Computed values

According to r2SCAN molecular dynamics, one impact of a neutral 25 eV Br atom on bare monoclinic HfO2(-111) (incident along the normal, on a line that passes 0.80 Å from O 1.2 Å below the top and 1.59 Å from Hf 1.2 Å below the top, slab at 0 K) (remark: one trajectory, not a mean) has a greatest depth of the Br (below the host's highest atom, negative above it) of 1.15 Å, a closest approach of the projectile to any Hf atom of 1.92 Å, a closest approach of the projectile to any O atom of 1.77 Å, a greatest recoil energy of any of the slab's O atoms of 5.20 eV and a greatest recoil energy of any of the slab's Hf atoms of 4.63 eV.